Within MACE-MPA-0 (machine-learned potential), In2GaAlO6 (P-6m2) is found to have a shear modulus (Hill average) of 77.39 GPa, a Young's modulus (Hill average) of 201.2 GPa, an elastic constant C11 of 255.0 GPa, an elastic constant C12 of 135.4 GPa, an elastic constant C13 of 114.9 GPa and an elastic constant C33 of 269.1 GPa.

Within rev-vdW-DF2, a two-dimensional crystal of GeSb2Se2Te2 (R3m, rhombohedral) (1L) is found to have a mean distance to the nearest neighbour of 2.895 Å, a height between the outermost atoms of 10.77 Å and a lattice constant a of 4.123 Å.

Within PBEsol+D3(BJ), a (110) film of NaI (about 11 Å thick, with Rb for the outermost Na) is found to have an electron affinity of 0.47 eV.

Within MACE-MPA-0 (machine-learned potential), Mg2ZnCuO4 (Pm, monoclinic) is found to have a shear modulus (Hill average) of 28.52 GPa, a Young's modulus (Hill average) of 78.46 GPa and a highest zone-centre vibration of the computed cell of 537.1 cm⁻¹.